DFT results

chalcopyrite CuGaS2 (space group I-42d), (110) surface / r2SCAN+rVV10 / E_vac − E_VBM: 5.5 eV
Ag2MgMnO4 (space group P2/c), temperature: 300 / Boltzmann equation in r2SCAN / r2SCAN average phonon linewidth-to-frequency ratio at 300 K: 0.8 % / wave-like tunneling fraction of the lattice thermal conductivity at 300 K from the Boltzmann transport equation with r2SCAN: 2.14 %
niobium gallium carbide MAX phase / DFT (r2SCAN) / RMS Fermi velocity vF,rms: 5.06 10⁵ m/s / intraband plasma frequency for a-axis polarisation: 5.17 eV / b-axis plasma frequency: 5.17 eV / c-axis plasma frequency: 2.83 eV
FeCo₄Ga (space group C2/m, #12) / DFT (r2SCAN) / magnetization M: 1.7 μB per atom
antifluorite dimagnesium silicide / r2SCAN+rVV10 / calculated density: 2.01 g/cm3 / energy relative to competing phases: -78 meV/atom / cohesive energy per atom: 3.02 eV/atom [experiment: density 1.94 g/cm³ (fluorite, 293 K)]
Mg2ScCr3S8 (space group R-3m) / r2SCAN+rVV10 / formation energy from the elements: -1.4 eV/atom
MgCdGe₂P₄ (space group I4̄, #82) / DFT (r2SCAN) / bulk elastic modulus: 73 GPa
Fe13Ge2 (space group C2/m) / DFT (r2SCAN) / bulk elastic modulus: 167 GPa